DFT results

At the RPBE level, Ca3Zr3Sn2C2 (P-4m2) shows an average DOS within approximately ±0.2 eV of the Fermi level of 0.550 states/eV per atom. At the DFT-PBE level, Ni3Pt (Imm2) shows an average DOS within approximately ±0.2 eV of the Fermi level of 1.799 states/eV per atom, a mean magnitude of the group velocity on the Fermi surface of 1.911 10⁵ m/s, a spin polarization around the Fermi energy of -78.81 % and a largest single-site spin moment (m_max) of 0.720 Bohr magnetons. At the DFT (LDA) level, TiCuBi (P63/mmc) shows an average DOS within approximately ±0.2 eV of the Fermi level of 1.245 states/eV per atom, a spin polarization around the Fermi energy of 1.89 % and a largest single-site spin moment (m_max) of 0.366 Bohr magnetons. At the rev-vdW-DF2 level, zinc blende Sn0.5Ge0.5 (remark: doubtful) shows an average DOS within approximately ±0.2 eV of the Fermi level of 0.064 states/eV per atom. At the LAK level, Ti2NbTa2C5 (R3m) shows an average DOS within approximately ±0.2 eV of the Fermi level of 0.274 states/eV per atom. At the PBE+rVV10L level, HfTa (Cmmm) shows an average DOS within approximately ±0.2 eV of the Fermi level of 1.668 states/eV per atom. According to DFT (LDA), a sheet of HfTiSe4 (+1% uniaxial strain along a shortest lattice vector) (remark: doubtful) has an average DOS within approximately ±0.2 eV of the Fermi level of 0.158 states/eV per atom. According to DFT (LDA), Ag3BO3 (R32) (-2.4% uniaxial strain along [0001]) (remark: doubtful: the average over energy may be far from the value at the Fermi level itself, and can even change the other way) has an average DOS within approximately ±0.2 eV of the Fermi level of 0.222 states/eV per atom. According to PBEsol+U, SrCaRu2O6 (Fm-3m) has an average DOS within approximately ±0.2 eV of the Fermi level of 0.502 states/eV per atom, a spin polarization around the Fermi energy of 9.45 % and a largest single-site spin moment (m_max) of 1.172 Bohr magnetons. At the r2SCAN+rVV10 level, PbGe (F-43m) (uniaxial strain ∥ [111]: -0.8%) shows an average DOS within approximately ±0.2 eV of the Fermi level of 0.138 states/eV per atom, an E(ε) − E(0) of 0.493 meV atom⁻¹ and a uniaxial stress (tension positive) of -0.605 GPa. At the DFT-r2SCAN level, Ni6GeSi (P4/mmm) (-1% uniaxial strain along [001]) (remark: doubtful) shows an average DOS within approximately ±0.2 eV of the Fermi level of 0.492 states/eV per atom. According to DFT (LDA), SrCd (R-3m) has an average DOS within approximately ±0.2 eV of the Fermi level of 0.777 states/eV per atom.